DFT results

Within DFT-LDA, antipolar orthorhombic (Pbca) HfO2 with Ce on 12.5% of the cation sites (clamped to the polar phase's (001) plane at -2% biaxial strain, in its own lowest orientation, one quasi-random Hf28Ce4O64 cell) (remark: not checked against measurements) is found to have a calculated band gap E_g (counting any defect levels) of 2.2 eV.

Pca2₁ Hf0.5Zr0.5O2 with 12.5% Tm on cation sites, compensated by vacancies on 3.12% of O sites (fully relaxed, one Hf14Zr14Tm4O62 SQS, uniform shift-across (SA) switching path through Pbcm, O passing through the cation planes) was studied in HSE06 on r2SCAN+rVV10 geometries (remark: 4f levels left out), where its calculated band gap E_g (at the transition state) equals 4.8 eV.

Within HSE06 on r2SCAN+rVV10 geometries, Zn-doped zinc-blende BeO (4.17% of cations replaced) (fully relaxed, single Be46Zn2O48 SQS) (remark: this method missed its lab check) is found to have a calculated band gap E_g (counting any defect levels) of 8.5 eV.

Within hybrid DFT (HSE06), Ti-doped polar orthorhombic Hf0.25Zr0.75O2 (Pca2₁) with Ti on 6.25% of cation sites (fully relaxed, single Zr23Hf7Ti2O64 SQS) (remark: not checked against measurements) is found to have a calculated band gap E_g (counting any defect levels) of 4.8 eV.

ZrO2:(Ca,W) in the polar Pca2₁ phase, on 3.12% and 3.12% of cation sites respectively (fully relaxed, single Zr30CaWO64 SQS) was studied in hybrid DFT (HSE06) (remark: not checked against measurements), where its calculated band gap E_g (counting any defect levels) equals 4.1 eV.

Ca-Ti co-doped wurtzite GaN with 16.7% Ca and 16.7% Ti on the cation sites ((0001) layer, 0% biaxial strain, one quasi-random Ga32Ca8Ti8N48 structure, lowest polarization-inversion path found with no constraint on the path, 48 formula units) was studied in HSE06 on r2SCAN+rVV10 geometries, where its calculated band gap E_g (at the transition state) equals 2.4 eV.

monoclinic ZrO2 (P21/c) alloyed with Al and W at 6.25% and 3.12% of the metal sites, respectively (fully relaxed, single Zr29Al2WO64 SQS) was studied in HSE06 on r2SCAN+rVV10 geometries (remark: not checked against measurements), where its calculated band gap E_g (counting any defect levels) equals 3.9 eV.

non-polar orthorhombic (Pbcn) HfO2 with S on 3.12% of the anion sites (stress-free, Hf32O62S2 cell) was studied in HSE06 on r2SCAN+rVV10 geometries (remark: not checked against measurements), where its calculated band gap E_g (counting any defect levels) equals 4.8 eV.